Simulation summary

[PBE0-D3(BJ)//ωB97X-D3(BJ)] product complex for the gas-phase abstraction reaction MoOCl4 + GeH3 → MoOCl3 + GeH3Cl, doublet (remark: not checked against measurements): enthalpy at 298 K with respect to the infinitely separated reactants = -245.0 kJ mol⁻¹
[PBE0-D3(BJ)//ωB97X-D3(BJ)] the reactant complex of the gas-phase abstraction Co(Me-amd)2 + OH → Co(CH3NC(CH2)NCH3)(Me-amd) + H2O, quintet; Me-amd: N,N'-dimethylacetamidinate (remark: not checked against measurements): enthalpy at 298 K with respect to the infinitely separated reactants = -172.8 kJ mol⁻¹
[PW6B95-D3(BJ)//ωB97X-D3(BJ)] product complex of the gas-phase abstraction TaH3Cp2 + F → TaH2Cp2 + HF, doublet (remark: not checked against measurements; strong spin-orbit coupling is left out): enthalpy at 298 K with respect to the infinitely separated reactants = -333.3 kJ mol⁻¹
[r2SCAN-D4//ωB97X-D3(BJ)] encounter complex of CoCl2 and H2O en route to the oxidative-addition product CoH(OH)Cl2 in the gas phase, quartet (remark: not checked against measurements): enthalpy at 298 K with respect to the infinitely separated reactants = -73.9 kJ mol⁻¹
[PW6B95-D3(BJ)//ωB97X-D3(BJ)] pre-reaction complex for the gas-phase abstraction reaction Al(C2H5)3 + O → Al(CH3CH)(C2H5)2 + OH, triplet (remark: not checked against measurements): enthalpy at 298 K with respect to the infinitely separated reactants = -207.5 kJ mol⁻¹
[ωB97M-V//ωB97X-D3(BJ)] association complex formed by InCl3 and SiH(CH3)3 in the gas phase before they exchange ligands to yield InHCl2 and SiCl(CH3)3, singlet (remark: not checked against measurements): enthalpy at 298 K with respect to the infinitely separated reactants = -51.7 kJ mol⁻¹
[PW6B95-D3(BJ)//ωB97X-D3(BJ)] initial complex formed between Sc(OH)Br2 and H2O in the gas phase before protolytic cleavage to Sc(OH)2Br and HBr, singlet (remark: not checked against measurements): enthalpy at 298 K with respect to the infinitely separated reactants = -108.6 kJ mol⁻¹
[PW6B95-D3(BJ)//ωB97X-D3(BJ)] WO2Cl2·HN(CH3)2 reactant complex preceding gas-phase protolysis to WO2(N(CH3)2)Cl + HCl, singlet (remark: not checked against measurements): enthalpy at 298 K with respect to the infinitely separated reactants = -100.6 kJ mol⁻¹